Computed values

Crystal & Symmetry & Case & expt. & Method & Remark & Result \\
\hline
Co3Ge2 & P-6m2 & - & - & PBE & - & total magnetic moment per atom 0.43 μB per atom \\
orthorhombic Cd2MgZnS2Se2 & #42 & - & - & HSE06@PBE & - & calculated Eg 2.11 eV \\
GeSe & - & S substituting for Se in a sheet, 1 in 18 & - & HSE06 & - & calculated largest spacing between adjacent energy levels near the Fermi level 1.680 eV; calculated E_gap (HOMO-LUMO) 1.680 eV \\
HfZr2N3 & I4/mmm & (001) surface, 13.8 Å film & - & PBE & - & work function 2.17 eV \\
LaScAl2O6 & Imm2 & - & - & PBE & - & enthalpy of formation -3.18 eV atom⁻¹ \\
Au & - & (311)-cut slab, thickness of about 9 Å, with substitution of the outermost Au by Ag & - & rev-vdW-DF2 & - & DOS near EF (about ±0.2 eV) 0.320 states/eV per atom \\
cubic MgZnAl4O8 & #216 & - & - & rigid-ion Morse (force field) & - & compression modulus 219 GPa \\
tetragonal HfSnGe2O8 & #82 & - & - & r2SCAN & - & calculated Eg 3.16 eV \\
monoclinic SnGe7Si2 & #8 & neutral tin vacancy (V_Sn), 40-atom supercell & - & PBEsol & - & DOS near EF (about ±0.4 eV) 0.186 states/eV per atom \\
WGe2 & I4/mmm & - & a = 3.337, c = 8.276 Å (MoSi2 type, W-rich limit of homogeneity range, quenched from 77 kbar synthesis, X-ray powder diffraction), density = 12.1 g/cm³ (MoSi2 type, X-ray density, Ge-rich limit of homogeneity range, X-ray powder diffraction) & PBEsol & - & lattice parameter a 3.305 Å; c-axis lattice parameter 8.192 Å; mass per unit volume 12.22 g/cc; average nearest-neighbor distance 2.675 Å; shortest interatomic distance 2.667 Å \\
orthorhombic Al2AsSb & #25 & - & - & r2SCAN & - & volume 26.0 A^3/atom \\
TiSnS2Se2 & Pm & sheet, 4 layers & - & LDA & doubtful: it includes the strain energy of another functional's geometry & energy of cleavage 0.25 J m-2 \\
zincblende InSb(110) & #216 & film 4.6 angstroms in thickness & - & r2SCAN & - & surface energy per unit area 0.37 J m-2 \\
cubic MnAu2Al(110) & #225 & film 9.0 angstroms in thickness & - & LDA & - & work function 4.86 eV \\
hexagonal LiPd(11-20) & #187 & film 9.6 angstroms in thickness & - & PBEsol & - & work function 3.49 eV \\
Nb2Mn & P-3m1 & (0001) surface, 11.4 Å film & - & PBE & doubtful & average nearest-neighbor distance 2.637 Å; separation of the film's two opposite outermost atomic planes 10.04 Å; shortest interatomic distance 2.591 Å \\